Simulation summary

* FeRhO3 [R-3]: r2SCAN+U V/N 10.4 Å³ per atom
* tetragonal AgIn2AsS2 [I-4m2, #119]: r2SCAN+rVV10 theoretical band-gap energy 0.24 eV
* MnTcO3 [R-3]: the RPA on the spins' coupling (on r2SCAN+U's orbitals) energy of antiparallel relative to parallel spins in the random phase approximation -168 meV per magnetic atom
* monoclinic Mn2Ga2Al2Te7Se [Pm, #6]: r2SCAN+rVV10 E_form -0.51 eV/atom
* hexagonal W2NiC2 [P6_3/mmc, #194]: r2SCAN meta-GGA V/N 11.2 Å³ per atom
* rhombohedral Mn3Ge2Sb8 [R-3, #148]: r2SCAN meta-GGA mass per unit volume 6.30 g/cm³, energy relative to the most stable decomposition products 96 meV/atom, cohesive energy E_c 2.92 eV/atom, DOS(E_F) 0.23 per eV per atom
* CuFeF6 [R32]: r2SCAN+U incompressibility 35 GPa
* InMoN2 [C2/m]: r2SCAN+rVV10 mass per unit volume 7.96 g/cm³, energy relative to the most stable decomposition products 49 meV/atom, cohesive energy E_c 4.94 eV/atom, DOS(E_F) 0.09 per eV per atom
* Y2Cr3Si4 [Cmcm], double counting: fixed, bands: pbesol, kelvin: 600: PBEsol+DMFT at 600 K with a fixed double counting, paramagnetic DMFT spectral gap in the paramagnetic state 0.0 eV, maximum single-axis long-lived local moment of the paramagnetic phase from DMFT 2.88 μB, maximum root-mean-square z component of the instantaneous local moment in DMFT 3.32 μB
* monoclinic PtWSe4 [Cm, #8]: r2SCAN+rVV10 E_form -0.43 eV/atom
* MnMoO6 [Pc], no spin: r2SCAN meta-GGA V/N 11.8 Å³ per atom
* tetragonal V4MnFe3 [P4/mmm, #123]: r2SCAN meta-GGA mass per unit volume 7.14 g/cm³, energy relative to the most stable decomposition products 24 meV/atom, cohesive energy E_c 4.60 eV/atom, DOS(E_F) 0.43 per eV per atom